Ir3SiGe (P2/m) (periodic 1/1 multilayer) was studied in r2SCAN, where its density equals 15.22 g/cm³, its mean distance to the nearest neighbour equals 2.427 Å, its lattice constant a equals 5.240 Å, its lattice constant b equals 4.031 Å, its lattice constant c equals 6.997 Å and its β of the conventional cell equals 90.22 °.